[DD-PBE0 on HSE06 geometries] HfSiO4 [I41/amd], F on O's site next to Si on Hf's site, charge 0, spin 1/2, about C1 symmetry, nucleus: F with 1 Si at 1.62 Å and 1 Hf at 2.43 Å, part of the defect, 2.78 Å from the atom with the most spin: isotropic ¹⁹F hyperfine coupling constant = 243 MHz, axial component b of the fluorine-19 hyperfine interaction (A∥ = a_iso + 2b) = 20.4 MHz, spin-up minus spin-down electron count in the atom's Voronoi cell = 0.040 electrons
[DD-PBE0 on HSE06 geometries] monoclinic ZrO₂ [P2₁/c], complex formed by a substitutional Ti impurity at the Zr site and a substitutional F impurity at the O site (Ti_Zr–F_O), charge -1, spin 1, on the O site with 3 Zr at a mean 2.09 Å, about C1 symmetry, nucleus: F with 2 Zr at 2.15 to 2.26 Å and 1 Ti at 2.20 Å, part of the defect, 2.2 Å from the atom with the most spin: isotropic ¹⁹F hyperfine coupling constant = 20.9 MHz, axial component b of the fluorine-19 hyperfine interaction (A∥ = a_iso + 2b) = -3.72 MHz, spin-up minus spin-down electron count in the atom's Voronoi cell = 0.022 electrons